Calculated properties

ordered In₀.₅Al₀.₅P in I4̄2d, No. 122
functional: BLYP
mean atomic volume: 24.4 Å³/atom

Zn2Si in Fm-3m, -1% biaxial strain in the (001) plane
functional: r2SCAN+D4
mean atomic volume: 16.3 Å³/atom